Computed values

## Ag4Ru4O13 in P2/c
r2SCAN results
remark: the magnetic order is undecided
magnetization M: 0.00 Bohr magnetons per atom